Simulation summary

With GGA-PBE, we obtain for Li₄CTe₆O (space group No. 189) a ρ of 4.809 g/cm^3, a mean distance to the closest neighbouring atom of 2.388 Å, a unit cell dimension a of 6.422 Å, a c-axis length of 7.940 Å and a d_avg (Te site to first-shell neighbours) of 2.137 Å.